At the r²SCAN level, the O 1s core level of ordered PbZr0.25Ti0.75O3 [I4mm, no. 107] (reference: IrO2, in space group 136) shows a binding energy from the valence band top of 528.22 eV, a binding energy shift of -1.78 eV, an initial state part of the shift of -2.74 eV and a screening part of the shift of 0.95 eV.

According to r²SCAN, FePt2O6 [P-31m] (at 300 K) (remark: metallic, and in good metals electrons carry most of the heat; the lattice part leaves out scattering by electrons, so may be too high) has a lattice thermal conductivity of 9.7 W/(m K), an isotopically pure lattice thermal conductivity of 9.8 W/(m K), a lattice thermal conductivity in 100 nm grains of 7.2 W/(m K), a lattice thermal diffusivity of 3.4 mm²/s, an isochoric heat capacity of 2.90 MJ/(m³ K) and a heat capacity weighted anharmonic linewidth percent of frequency of 1.1.

At the r²SCAN level, Cu2MgSiTe3S [Cm] (remark: signs depend on the cell's orientation) shows a second-harmonic coefficient (d32) of 68.3 pm/V, a second-harmonic coefficient (d31) of -37.1 pm/V, a second-harmonic coefficient (d33) of 29.4 pm/V, a second-harmonic coefficient (d13) of -13.9 pm/V, a second-harmonic coefficient (d12) of -12.2 pm/V and a second-harmonic coefficient (d11) of -6.74 pm/V.

According to r²SCAN, YCu2Si2 [I4/mmm] has a phonon energy below which half of the resistivity at 77 K lies of 16 meV.

At the r²SCAN level, gamma-Nb4N3 [I4/mmm, no. 139] shows a mean phonon frequency (Nb) of 178 cm-1 and a mean phonon frequency (N) of 521 cm-1.

At the PBEsol on HSE06 bands with spin–orbit coupling level, holes in ZrCoBi [F-43m] shows a highest phonon energy of 32 meV.

At the r2SCAN and r2SCAN+rVV10 level, SiAs4Se8 [F-43m, no. 216] (remark: signs depend on the cell's orientation) shows a Pockels coefficient (r41) of 1.62 pm/V.

At the r²SCAN level, PbCl2-type ThS2 [Pnma] shows a mean longitudinal polar phonon of 33 meV.